DFT results

ωB97M-V//ωB97X-D3(BJ) run on gas-phase dissociative electron attachment e⁻ + HNEtMe → CH3NHCHCH3⁻ + H, parent molecule: ethylmethylamine (remark: not checked against measurements) finished: thermodynamic threshold energy at 0 K = 4.26 eV
CCSD(T)//ωB97X-D3(BJ) run on O-loss channel forming TaI2⁻ in DEA to gaseous TaOI2 (remark: not checked against measurements; a ground state's spin is unsure) finished: thermodynamic threshold energy at 0 K = 6.33 eV
PBE0-D3(BJ)//ωB97X-D3(BJ) run on the gas-phase dissociative ionization e⁻ + InH2(tBu) → InH(tBu) + H⁺ + 2 e⁻ (remark: not checked against measurements) finished: thermodynamic threshold energy at 0 K = 16.44 eV
CCSD(T)//ωB97X-D3(BJ) run on gas-phase dissociative electron attachment e⁻ + ScEtCl2 → ScCl2⁻ + C2H5 (remark: not checked against measurements; spin-contaminated) finished: thermodynamic threshold energy at 0 K = 1.48 eV